Calculations on an ordered monolayer of the phosphonic acid C12H27O3P (R-PO(OH)2 → RPO3H* + ½ H2, R = dodecyl) on bare Ni(111) substrate (Γ = 4.81 molecules nm⁻², 1/cell) with rev-vdW-DF2 (remark: not checked against measurements) yield a grafting energy per molecule from the vapour onto the ungrafted surface (favourable when negative) of -2.40 eV, an area-normalised energy of reaction between the uncoated substrate and the vapour (negative when exothermic) of -11.5 eV/nm² and a work function of the unfunctionalized surface of 5.36 eV. With HISS + transition-state theory with a kT/h prefactor, we obtain for a regular Al-O bond near the interface of Al2SiO5 on GaN(0001) (1.1 Å into the amorphous Al2SiO5 from interface 2, the N face, (000-1), of GaN against Al2SiO5, total charge 0, reaction: Al-O + H2 → Al-H + H-O) (remark: one path at one site in one model; the bonds that change differ from those named; not checked against measurements) a log10 of the ZPE-corrected forward rate constant in s⁻¹ at 125 °C of -4.6 and a log10 of the ZPE-corrected forward rate constant in s⁻¹ at 400 °C of 2.8.